First-principles data

MACE-MPA-0 (machine-learned potential) run on Al₃Rh₃Ni₂PdZn₃ (Imm2) (remark: doubtful: the cell and its end members may not have kept one structure) finished: ΔE_mix vs. F4̄3m AlRhPdZn and F4̄3m AlRhNiZn = 0.579 meV atom⁻¹